DFT results

According to optB86b-vdW, zinc-blende gallium(III) antimonide (+2% (001) biaxial strain) has an E(ε) − E(0) of 5.265 meV per atom and an average in-plane stress (tensile positive) of 1.435 GPa.
At the DFT (PBEsol) level, RbMgCl3 (space group Pm-3m) (+0.5% biaxial strain in the (110) plane) shows an E(ε) − E(0) of 0.184 meV per atom and an average in-plane stress (tensile positive) of 0.341 GPa.
At the GFN1-xTB (tight binding) level, TiSi4C5 (space group I-4) (+2.4% biaxial strain in the (001) plane) shows an E(ε) − E(0) of 10.60 meV per atom and an average in-plane stress (tensile positive) of 6.189 GPa.
According to PET-OMat-S (machine-learned potential), Cu2Ga2SeTe3 (space group C2, No. 5) (-3.6% (001) biaxial strain) has an E(ε) − E(0) of 18.11 meV per atom and an average in-plane stress (tensile positive) of -3.057 GPa.
According to r2SCAN+D3(BJ), 2H delafossite silver aluminium oxide (+0.75% (11-20) biaxial strain) has an E(ε) − E(0) of 1.705 meV per atom and an average in-plane stress (tensile positive) of 3.300 GPa.
According to Stillinger-Weber (force field), sphalerite-type cadmium(II) telluride (-1% (111) biaxial strain) has an E(ε) − E(0) of 1.751 meV per atom and an average in-plane stress (tensile positive) of -0.835 GPa.
According to HISS, L12 Ag3In (-1% [111] uniaxial strain) (remark: doubtful: the k-mesh, or the interpolation on it, may be too coarse) has an E(ε) − E(0) of 0.774 meV per atom and a σ (uniaxial, tension positive) of -1.411 GPa.
According to PET-OMAD-S (machine-learned potential), ScAlN2 (space group R3m, No. 160) (+3% (0001) biaxial strain) has an E(ε) − E(0) of 20.64 meV per atom and an average in-plane stress (tensile positive) of 8.496 GPa.
According to PET-OMAD-S (machine-learned potential), In4GaAs5 (space group Imm2, No. 44) (-3% [100] uniaxial strain) has an E(ε) − E(0) of 5.640 meV per atom and a σ (uniaxial, tension positive) of -2.245 GPa.
At the DFT (PBEsol) level, In5GaP5As (space group P3m1, No. 156) (+2% (11-20) biaxial strain) shows an E(ε) − E(0) of 7.620 meV per atom and an average in-plane stress (tensile positive) of 2.375 GPa.
According to rVV10, HfS3 (space group P21/m) (+3% uniaxial strain along [100]) has an E(ε) − E(0) of 5.410 meV per atom and a σ (uniaxial, tension positive) of 2.607 GPa.
At the DFT (r2SCAN) level, In2GaAlP4 (space group Cm, No. 8) (-3.6% (100) biaxial strain) shows an E(ε) − E(0) of 32.79 meV per atom and an average in-plane stress (tensile positive) of -6.652 GPa.
At the MACE-MPA-0 (machine-learned potential) level, MgAg2SnTe4 (space group I-4, No. 82) (+1.2% [100] uniaxial strain) shows an E(ε) − E(0) of 0.260 meV per atom and a σ (uniaxial, tension positive) of 0.204 GPa.
According to TM, rock-salt sodium bromide (space group Fm-3m, No. 225) (under +3.38% shear between [110] and [001]) has an E(ε) − E(0) of 1.221 meV per atom and a shear stress of 0.487 GPa.
According to hybrid DFT (HSE06), LaPdGe2Si (space group I4mm) (-2% biaxial strain in the (100) plane) (remark: doubtful) has an E(ε) − E(0) of 9.592 meV per atom.
According to r2SCAN+D3(BJ), Hf5S3Se5Te2 (space group P3m1, No. 156) (+4.5% (0001) biaxial strain) has an E(ε) − E(0) of 40.08 meV per atom and an average in-plane stress (tensile positive) of 5.291 GPa.